First-principles data

a film of Pt(110) on Si3Ge(112) [diamond structure (110)] was studied in r2SCAN+rVV10, where its minimum interfacial distance equals 2.29 Å and its interface dipole potential step ΔV equals 0.467 eV. a film of SiTe2(0001) on In2Ge2O7(110), fit 3 was studied in r2SCAN+rVV10, where its minimum interfacial distance equals 2.98 Å and its interface dipole potential step ΔV equals -0.613 eV. Within r2SCAN+rVV10, a film of Mg(10-10) on Ga2Te5(100) is found to have a minimum interfacial distance of 2.70 Å and an interface dipole potential step ΔV of -1.32 eV. P4132 Nb3Al2C(100) on Fm-3m TbN(100) was studied in r2SCAN+rVV10, where its minimum interfacial distance equals 1.83 Å and its interface dipole potential step ΔV equals 1.37 eV.